polar orthorhombic (Pca21) Hf0.5Zr0.5O2 with Ti on 6.25% of the cation sites, (111) film at +2% biaxial strain, one quasi-random Hf15Zr15Ti2O64 cell, single domain, axis 1 the long one and 3 along the polarization as counted from fluorite
functional: GGA-PBEsol
remark: not checked against measurements
elastic constant C44: 76 GPa
elastic constant C55: 53 GPa
elastic constant C66: 100 GPa